Simulation summary

SrCrTeO6 (P-31c) was studied in DFT (r2SCAN), where its conduction-band effective mass parallel to the ab plane equals 32 m_0.
Within r2SCAN+rVV10, KAgZnSe2 (Cmme) is found to have an electron effective mass along b of 0.23 m_0, an electron mass parallel to the c-axis of 0.31 m_0 and an electron effective mass along the a axis of 0.32 m_0.
Ag8SiTe6 (Pmn21) was studied in r2SCAN+rVV10, where its electron mass parallel to the c-axis equals 0.27 m_0, its electron effective mass along b equals 0.29 m_0 and its electron effective mass along the a axis equals 0.31 m_0.
(H3O)2ZrF6 (C2/c) was studied in r2SCAN+rVV10, where its electron mass parallel to the c-axis equals 13 m_0.